First-principles data

When rhombohedral Cd7 In3 Rb4 Sb13 [R3m] (temperature: 300) is calculated with r2SCAN+rVV10, the r2SCAN-BTE phonon thermal conductivity at 300 K, maximised over all directions is 0.86 W m-1 K-1, the average LTC at 300 K excluding isotope scattering, from r2SCAN Boltzmann transport calculations is 0.83 W m-1 K-1, the r2SCAN BTE 4ph share of heat-carrying phonon scattering at T = 300 K is 22.3 %, the phonon mean free path at which the normalized cumulative κ$_L$ reaches 0.5 (BTE with r2SCAN, T = 300 K) is 41.5 nm, the r2SCAN-BTE κ$_l$ ∥ a at 300 K is 0.82 W m-1 K-1 and the r2SCAN lattice thermal conductivity κ$_L$ in the b direction at 300 K from the phonon Boltzmann equation is 0.82 W m-1 K-1.

When FeAlO2(OH)2 [Pmn21] (temperature: 300) is calculated with r2SCAN+rVV10 (remark: without scattering by spins), the r2SCAN-BTE phonon thermal conductivity at 300 K, maximised over all directions is 28.06 W m-1 K-1, the average LTC at 300 K excluding isotope scattering, from r2SCAN Boltzmann transport calculations is 18.27 W m-1 K-1, the r2SCAN-BTE κ$_l$ ∥ a at 300 K is 28.06 W m-1 K-1, the r2SCAN lattice thermal conductivity κ$_L$ in the b direction at 300 K from the phonon Boltzmann equation is 5.36 W m-1 K-1 and the r2SCAN BTE lattice thermal conductivity along c at 300 K is 21.22 W m-1 K-1.